{"formula": "Ir(111), with a quarter layer of O in fcc hollows (2×2)", "case": "surface Ir atom (bonded to H and 9 Ir; 1.2 Å below the adsorbate-free surface's top heavy atom) beside reacted SiH4 (split into SiH2 (on Ir and O) and 2 × H (on Ir)), coverage 0.98 per nm²", "xc": "RPBE ΔSCF on r2SCAN+rVV10 geometries", "remark": "its lab check passed, but had no case like this; other products may be lower", "Ir 4f7/2 core-level binding energy relative to EF (calibrated against one experimental peak) [eV]": 60.16, "ΔEB(Ir 4f7/2) relative to the substrate line [eV]": -0.65}